DFT results

r²SCAN run on PaNi (Cmcm) finished: net magnetic moment = 0.00 μB per atom
r²SCAN run on Ag4PbSI4 (P3m1) finished: net magnetic moment = 0.00 μB per atom